With HSE06@PBE, we obtain for a two-dimensional crystal of Bi1 Ge1 Sb1 Se4 a computed band-gap energy of 1.17 eV.
With LDA, we obtain for Ga2AlSb3 [Imm2] a computed band-gap energy of 0.51 eV.
With r²SCAN, we obtain for SnGe2O6 [C222] (at 8 GPa) a ρ of 5.395 g/cm³, a ⟨dNN⟩ of 1.756 Å, a shortest center-to-vertex distance in the Sn coordination polyhedron of 1.963 Å, a distance from tin to the furthest atom in its first coordination sphere of 1.963 Å and a relative volume change of -32.92 %.
With GGA-PBE, we obtain for orthorhombic Ge1 O3 Sn1 [Amm2] an electron effective mass of 0.36 mₑ.
Calculations on cubic perovskite caesium lead chloride ((111) biaxial strain, ε∥ = +1.6%, ε⊥ = 0) with GGA-PBEsol yield a ⟨dNN⟩ of 3.067 Å, a shortest center-to-vertex distance in the Cl coordination polyhedron of 2.837 Å and a distance from chlorine to the furthest atom in its first coordination sphere of 2.837 Å.
With GGA-PBE, we obtain for tetragonal O6 Pb1 Sn2 Sr1 [I-42m] an electron effective mass of 0.43 mₑ.
With GGA-PBE, we obtain for cubic elemental iron (Fe) [Fm-3m] a bulk modulus K of 294 GPa. Measurements on Fe (Im-3m) find a bulk modulus of 165 GPa.
Calculations on HgV2S4 [Fd-3m] with MACE-MPA-0 (machine-learned potential) yield a lowest zone-center optical phonon frequency (negative if imaginary) of -48.74 1/cm.
Calculations on tetragonal ordered Ru3Ge0.5Si0.5 [P4/mmm] with LDA (remark: doubtful: it includes the strain energy of another functional's geometry) yield a formation energy per atom of 0.15 eV per atom.
Calculations on orthorhombic Cl1 H2 Na1 O1 [Cmcm] with PET-OMat-S (machine-learned potential) yield an atomic volume of 14.5 A^3/atom.
Calculations on tetragonal Li2 Nb1 O7 Sr1 Ta1 [I4mm] (-3% [001] uniaxial strain) with HSE06@PBE yield a computed band-gap energy of 3.58 eV.
Calculations on L10 iron palladium [P4/mmm] (7.5 GPa) with GGA-PBEsol yield an atomic volume of 12.7 A^3/atom.
With PET-OMat-S (machine-learned potential), we obtain for trigonal Al2 As2 Ga1 N1 [P3m1] a lowest zone-center optical phonon frequency (negative if imaginary) of 57.54 1/cm.
Calculations on monoclinic Al7 Ni1 [C2/m] with GGA-PBEsol yield an atomic volume of 15.0 A^3/atom.
Calculations on rhombohedral C1 O8 Sn3 [R3m] with GGA-PBEsol yield a ρ of 3.037 g/cm³, a ⟨dNN⟩ of 1.676 Å, an a-axis lattice constant of 5.753 Å, a cell length c of 28.39 Å and an average nearest-neighbor distance at the 4-coordinate Sn site of 1.921 Å.
Calculations on orthorhombic aluminum orthoniobate (AlNbO4) [Cmmm] (+3% axial strain along [001] at fixed cross-section) with GGA-PBE yield a computed band-gap energy of 1.59 eV.